the gas-phase dissociation AsOF → AsF + O by r2SCAN-D4//ωB97X-D3(BJ) (remark: not checked against measurements) => BDE(0 K) 5.53 eV
hcp Ru(10-10) surface with a single H adatom per surface supercell, as-cut d<sub>12</sub> = 0.78 Å, 92 Å² surface cell by r2SCAN + Boltzmann transport (remark: this method missed its lab check) => non-specularity 1 − p of electron scattering (0 if specular) 0.553, dρ/d(1/t) per surface in the thick-film limit, averaged over transport directions 3.74 μΩ cm nm, (ρ<sub>film</sub> − ρ<sub>0</sub>)·t/2 for a thick film with two identical surfaces, j ∥ [1-210] 4.40 μΩ cm nm, (ρ<sub>film</sub> − ρ<sub>0</sub>)·t/2 for a thick film with two identical surfaces, j ∥ [0001] 3.06 μΩ cm nm, non-specular (diffuse) scattering cross section per defect 9.1 Å², increase in ρt over the clean surface, normalized to 1 defect per nm² 0.62 μΩ cm nm
individual molybdenum atom adsorbed on Si(111) whose outermost atoms are each terminated by one chlorine atom by r2SCAN+rVV10 (remark: this method missed its lab check on barriers; the search for paths was incomplete; a lower route may have been missed; a saddle lies slightly off the traced path; it has partly or wholly broken a bond of the surface; assumes that the spin changes freely along the path) => lowest hopping diffusion barrier 0.786 eV
a-SiO<sub>2</sub> (4.1 OH/nm²), reaction [C2HN3]H* + RuO4 → [C2HN3]ORuO2(OH)* at a full inhibitor layer of 1,2,4-triazole (bound by triazole + OH* → C2H2N3* + H2O; 3.4 per nm²), less one molecule per cell,, 1.45 nm² surface unit cell by r2SCAN+rVV10 (remark: not checked against measurements; from a constrained structure, not a true saddle; one patch of a glass that a learned potential made; the slab has a lower form) => apparent activation energy relative to the separated reactants 0.55 eV, barrier height measured from the adsorbed state 1.09 eV